DFT results

## hydroxylated wurtzite ZnO(0001), with 5.6 bridging OH per nm², ordered monolayer of the silanetriol C18H40O3Si (O-H* + R-Si(OH)3 → O-Si(OH)2R* + H2O, R = octadecyl), 3.7 molecules/nm², 2 per cell
rev-vdW-DF2 results
remark: not checked against measurements; the polar slab has an unscreened field; the silanes aren't cross-linked; protons moved, so the layer isn't quite the equation's product; includes a rearrangement of the surface
reaction energy per molecule relative to the uncoated surface and gas-phase molecules (negative = favorable): -2.94 eV
grafting energy per unit area from the vapour onto the ungrafted surface (negative = favourable): -10.9 eV/nm²

## bare rutile TiO2(110), ordered monolayer of the thiol C11H24OS (R-SH → RS* + H*, R = 11-hydroxyundecyl, H* on a surface anion), 3.49 molecules per nm², 2 per cell
BEEF-vdW on rev-vdW-DF2 geometries results
remark: not checked against measurements; sensitive to the slab's thickness; protons moved, so the layer isn't quite the equation's product
reaction energy per molecule relative to the uncoated surface and gas-phase molecules (negative = favorable): -1.03 eV

## unmodified cobalt (0001), ordered monolayer of the phosphonic acid C6H6F9O3P (R-PO(OH)2 → RPO3H* + ½ H2, R = 1H,1H,2H,2H-perfluorohexyl), 2.72 molecules/nm², 1 per cell
r2SCAN+rVV10 on rev-vdW-DF2 geometries results
remark: not checked against measurements
reaction energy per molecule relative to the uncoated surface and gas-phase molecules (negative = favorable): -2.10 eV
WF of the uncoated surface: 5.10 eV

## bare Re(0001), ordered monolayer of the thiol C6H6S (R-SH → RS* + ½ H2, R = phenyl), 5.08 molecules per nm², 2 per cell
rev-vdW-DF2 results
remark: not checked against measurements
reaction energy per molecule relative to the uncoated surface and gas-phase molecules (negative = favorable): -2.20 eV
grafting energy per unit area from the vapour onto the ungrafted surface (negative = favourable): -11.2 eV/nm²
WF of the uncoated surface: 5.28 eV

## unmodified NiAl (110) surface, ordered monolayer of the thiol C6H5F9S (R-SH → RS* + ½ H2, R = 1H,1H,2H,2H-perfluorohexyl), 3.46 molecules/nm², 2 per cell
BEEF-vdW on rev-vdW-DF2 geometries results
remark: not checked against measurements
reaction energy per molecule relative to the uncoated surface and gas-phase molecules (negative = favorable): -1.31 eV
WF of the uncoated surface: 4.91 eV

## bare MgO(100), ordered monolayer of the alcohol C18H38O (R-OH → RO* + H*, R = octadecyl, H* on a surface anion), 3.25 molecules per nm², 2 per cell
rev-vdW-DF2 results
remark: not checked against measurements; protons moved, so the layer isn't quite the equation's product
reaction energy per molecule relative to the uncoated surface and gas-phase molecules (negative = favorable): -2.17 eV
grafting energy per unit area from the vapour onto the ungrafted surface (negative = favourable): -7.0 eV/nm²

## bare GaN(10-10), ordered monolayer of the carboxylic acid C5H10O2 (R-COOH → RCOO* + H*, R = butyl, H* on a surface anion), 4.06 molecules per nm², 2 per cell
BEEF-vdW on rev-vdW-DF2 geometries results
remark: not checked against measurements
reaction energy per molecule relative to the uncoated surface and gas-phase molecules (negative = favorable): -3.12 eV

## unmodified palladium (111), ordered monolayer of the amine C12H27N (R-NH2 → RNH2*, R = dodecyl), 4.36 molecules/nm², 2 per cell
BEEF-vdW on rev-vdW-DF2 geometries results
remark: not checked against measurements; r2SCAN+rVV10's magnetism here may be an artefact
reaction energy per molecule relative to the uncoated surface and gas-phase molecules (negative = favorable): -1.18 eV
WF of the uncoated surface: 5.47 eV

## bare tetragonal SrTiO3(001), TiO2-ended, ordered monolayer of the alcohol C10H5F17O (R-OH → RO* + H*, R = 1H,1H,2H,2H-perfluorodecyl, H* on a surface anion), 3.3 molecules per nm², 1 per cell
r2SCAN+rVV10 on rev-vdW-DF2 geometries results
remark: not checked against measurements
reaction energy per molecule relative to the uncoated surface and gas-phase molecules (negative = favorable): -2.36 eV

## bare Pt(111), ordered monolayer of the amine C18H39N (R-NH2 → RNH2*, R = octadecyl), 4.28 molecules per nm², 2 per cell
optB88-vdW on rev-vdW-DF2 geometries results
remark: not checked against measurements
reaction energy per molecule relative to the uncoated surface and gas-phase molecules (negative = favorable): -3.07 eV

## bare Ni(111), ordered monolayer of the thiol C6HF5S (R-SH → RS* + ½ H2, R = pentafluorophenyl), 2.75 molecules per nm², 1 per cell
BEEF-vdW on rev-vdW-DF2 geometries results
remark: not checked against measurements; a lower structure may have been missed
reaction energy per molecule relative to the uncoated surface and gas-phase molecules (negative = favorable): -1.24 eV

## unmodified iridium (111), ordered monolayer of the alkyne C10H18 (R-C≡CH → RCC* + ½ H2, R = octyl), 5.24 molecules/nm², 1 per cell
rev-vdW-DF2 results
remark: not checked against measurements; a thicker slab probably binds a little more strongly
reaction energy per molecule relative to the uncoated surface and gas-phase molecules (negative = favorable): -2.04 eV
grafting energy per unit area from the vapour onto the ungrafted surface (negative = favourable): -10.7 eV/nm²

## Si(111), with one OH on each top Si atom, ordered monolayer of the aminosilane C12H29NSi (O-H* + R-SiMe2(NMe2) → O-SiMe2R* + HNMe2, R = octyl), 2.23 molecules/nm², 2 per cell
BEEF-vdW on rev-vdW-DF2 geometries results
remark: not checked against measurements
reaction energy per molecule relative to the uncoated surface and gas-phase molecules (negative = favorable): -1.14 eV

## bare m-ZrO2(-111) surface, ordered monolayer of the sulfonic acid C10H5F17O3S (R-SO3H → RSO3* + H*, R = 1H,1H,2H,2H-perfluorodecyl, H* on a surface anion), 3.38 molecules/nm², 3 per cell
rev-vdW-DF2 results
remark: not checked against measurements
reaction energy per molecule relative to the uncoated surface and gas-phase molecules (negative = favorable): -3.26 eV
grafting energy per unit area from the vapour onto the ungrafted surface (negative = favourable): -11.0 eV/nm²

## unmodified tantalum (110), ordered monolayer of the phosphonic acid C11H23O3P (R-PO(OH)2 → RPO3H* + ½ H2, R = undec-10-enyl), 4.35 molecules/nm², 1 per cell
rev-vdW-DF2 results
remark: not checked against measurements
reaction energy per molecule relative to the uncoated surface and gas-phase molecules (negative = favorable): -3.85 eV
grafting energy per unit area from the vapour onto the ungrafted surface (negative = favourable): -16.7 eV/nm²
WF of the uncoated surface: 4.98 eV

## bare WC(0001), ending in W, ordered monolayer of the amine C8H19N (R-NH2 → RNH2*, R = octyl), 4.55 molecules per nm², 1 per cell
BEEF-vdW on rev-vdW-DF2 geometries results
remark: not checked against measurements
reaction energy per molecule relative to the uncoated surface and gas-phase molecules (negative = favorable): -1.31 eV
WF of the uncoated surface: 5.09 eV

## unmodified TiN (100) surface, ordered monolayer of the alcohol C18H38O (R-OH → RO* + ½ H2, R = octadecyl), 3.2 molecules/nm², 2 per cell
rev-vdW-DF2 results
remark: not checked against measurements
reaction energy per molecule relative to the uncoated surface and gas-phase molecules (negative = favorable): -2.68 eV
grafting energy per unit area from the vapour onto the ungrafted surface (negative = favourable): -8.6 eV/nm²
WF of the uncoated surface: 3.19 eV

## unmodified rhodium (111), ordered monolayer of the carboxylic acid C12H24O3 (R-COOH → RCOO* + ½ H2, R = 11-hydroxyundecyl), 5.36 molecules/nm², 1 per cell
optB88-vdW on rev-vdW-DF2 geometries results
remark: not checked against measurements
reaction energy per molecule relative to the uncoated surface and gas-phase molecules (negative = favorable): -2.20 eV

## bare RuAl(110), ordered monolayer of the amine C8H19N (R-NH2 → RNH2*, R = octyl), 3.19 molecules per nm², 2 per cell
BEEF-vdW on rev-vdW-DF2 geometries results
remark: not checked against measurements; r2SCAN+rVV10's magnetism here may be an artefact
reaction energy per molecule relative to the uncoated surface and gas-phase molecules (negative = favorable): -1.20 eV
WF of the uncoated surface: 4.91 eV

## unmodified AlN (10-10) surface, ordered monolayer of the thiol C6HF5S (R-SH → RS* + H*, R = pentafluorophenyl, H* on a surface anion), 3.24 molecules/nm², 2 per cell
rev-vdW-DF2 results
remark: not checked against measurements
reaction energy per molecule relative to the uncoated surface and gas-phase molecules (negative = favorable): -3.52 eV
grafting energy per unit area from the vapour onto the ungrafted surface (negative = favourable): -11.4 eV/nm²

## bare Cu(100), ordered monolayer of the alcohol C10H5F17O (R-OH → RO* + ½ H2, R = 1H,1H,2H,2H-perfluorodecyl), 2.63 molecules per nm², 1 per cell
optB88-vdW on rev-vdW-DF2 geometries results
remark: not checked against measurements
reaction energy per molecule relative to the uncoated surface and gas-phase molecules (negative = favorable): -1.58 eV

## bare Au(111), ordered monolayer of the carboxylic acid C7H5F9O2 (R-COOH → RCOO* + ½ H2, R = 1H,1H,2H,2H-perfluorohexyl), 2.75 molecules per nm², 1 per cell
rev-vdW-DF2 results
remark: not checked against measurements; without the herringbone reconstruction
reaction energy per molecule relative to the uncoated surface and gas-phase molecules (negative = favorable): -0.11 eV
grafting energy per unit area from the vapour onto the ungrafted surface (negative = favourable): -0.3 eV/nm²
WF of the uncoated surface: 5.48 eV

## bare m-HfO2(-111) surface, ordered monolayer of the carboxylic acid C8H8O2 (R-COOH → RCOO* + H*, R = benzyl, H* on a surface anion), 2.29 molecules/nm², 1 per cell
rev-vdW-DF2 results
remark: not checked against measurements
reaction energy per molecule relative to the uncoated surface and gas-phase molecules (negative = favorable): -3.11 eV
grafting energy per unit area from the vapour onto the ungrafted surface (negative = favourable): -7.1 eV/nm²

## unmodified aluminum (111), ordered monolayer of the carboxylic acid C7H6O2 (R-COOH → RCOO* + ½ H2, R = phenyl), 4.15 molecules/nm², 2 per cell
BEEF-vdW on rev-vdW-DF2 geometries results
remark: not checked against measurements; a thicker slab binds a little more weakly
reaction energy per molecule relative to the uncoated surface and gas-phase molecules (negative = favorable): -1.96 eV